Calculated properties

Task: estimate the HSE06 result for TiO₂-II in #60.
Answer: calculated direct band gap 4.27 eV
Experimentally, TiO2 (anatase, I41/amd) has a smallest direct gap of 3.5 eV.

Q: What does r²SCAN give for LaY₃Pt₃Ag in #25?
A: The formation energy is -1.07 eV atom⁻¹.

Task: estimate the r²SCAN result for MnRh₄ in #87.
Answer: theoretical density 11.29 g/cm3, decomposition energy (negative if stable) 13 meV per atom, cohesion energy 5.17 eV atom⁻¹ and density of states at the Fermi level 1.15 per eV per atom

Task: estimate the Boltzmann equation in the hybrid HSE06 result for HgZn₂Se₃ in #9.
Answer: HSE06 BTE fraction of phonon thermal conductivity arising from intermode tunneling at room temperature 5.79 %, HSE06 Boltzmann-transport lattice thermal conductivity anisotropy (highest/lowest direction) at room temperature 1.28, min. principal κ_L (300 K, BTE, HSE06) 1.95 W/m-K, mean frequency-normalised phonon linewidth at room temperature from HSE06 Boltzmann transport 2.74 % and Tr(κ_ph)/3 at room temperature at the HSE06 level 2.29 W/m-K